{"formula": "NbSTe", "case": "isolated sheet", "xc": "DFT (PBE)", "density of states within about 0.2 eV of the Fermi energy [states/eV per atom]": 1.155}
{"formula": "CoCu5", "sg": "P-3m1", "xc": "DFT (PBEsol)", "density of states within about 0.2 eV of the Fermi energy [states/eV per atom]": 0.528, "spin polarization ratio near the Fermi energy [%]": -39.90, "largest atomic spin magnetic moment [μ_B]": 1.558}
{"formula": "TiN", "sg": "P63/mmc", "xc": "AM05", "density of states within about 0.2 eV of the Fermi energy [states/eV per atom]": 0.551}
{"formula": "TiW", "sg": "Cmmm", "case": "uniaxial strain ∥ [010]: -1.5%", "xc": "DFT (PBE)", "density of states within about 0.2 eV of the Fermi energy [states/eV per atom]": 1.414, "average Fermi velocity [10⁵ m/s]": 3.945, "strain energy per atom [meV per atom]": 2.919, "applied uniaxial stress (σ > 0 for tension) [GPa]": -3.570}
{"formula": "InBi", "sg": "Pm-3m", "xc": "r2SCAN meta-GGA", "density of states within about 0.2 eV of the Fermi energy [states/eV per atom]": 0.549, "average Fermi velocity [10⁵ m/s]": 12.16}
{"formula": "HgSbSe2", "sg": "P3m1", "xc": "DFT (PBE)", "density of states within about 0.2 eV of the Fermi energy [states/eV per atom]": 0.626, "average Fermi velocity [10⁵ m/s]": 2.602}
{"formula": "Zr2SiAs", "sg": "Pmn21", "xc": "DFT (PBE)", "density of states within about 0.2 eV of the Fermi energy [states/eV per atom]": 0.442}
{"formula": "Ta2S5", "sg": "Cmmm", "xc": "DFT (PBEsol)", "density of states within about 0.2 eV of the Fermi energy [states/eV per atom]": 0.534}
{"formula": "In2PbGeO4", "sg": "P-3m1", "case": "at 4 GPa", "xc": "DFT-LDA", "density of states within about 0.2 eV of the Fermi energy [states/eV per atom]": 0.383}
{"formula": "IrPt2PdSi4", "sg": "Pm", "case": "uniaxial strain ∥ [001]: -1.5%", "xc": "DFT-LDA", "density of states within about 0.2 eV of the Fermi energy [states/eV per atom]": 0.245}
{"formula": "WN", "sg": "P63/mmc", "case": "(0001) plane strained biaxially by -3%", "xc": "DFT (PBEsol)", "density of states within about 0.2 eV of the Fermi energy [states/eV per atom]": 0.329, "strain energy per atom [meV per atom]": 50.89, "mean biaxial stress (tension positive) [GPa]": -28.34}
{"formula": "WPF", "sg": "P-6m2", "xc": "r²SCAN+rVV10", "density of states within about 0.2 eV of the Fermi energy [states/eV per atom]": 0.746}
{"formula": "V2InC", "sg": "P63/mmc", "xc": "DFT (PBE)", "density of states within about 0.2 eV of the Fermi energy [states/eV per atom]": 0.626}
{"formula": "VMoN2", "sg": "P-3m1", "case": "(0001) in-plane biaxial strain of +2.4%, no out-of-plane cell relaxation", "xc": "revTPSS", "density of states within about 0.2 eV of the Fermi energy [states/eV per atom]": 0.498, "average Fermi velocity [10⁵ m/s]": 4.643}
{"formula": "VWN2", "sg": "Pmm2", "case": "(001) plane strained biaxially by +1.6%", "xc": "DFT (PBE)", "density of states within about 0.2 eV of the Fermi energy [states/eV per atom]": 0.510, "strain energy per atom [meV per atom]": 11.66, "mean biaxial stress (tension positive) [GPa]": 12.41}
{"formula": "CoSBr", "sg": "Pmmn", "xc": "vdW-DF", "density of states within about 0.2 eV of the Fermi energy [states/eV per atom]": 0.342}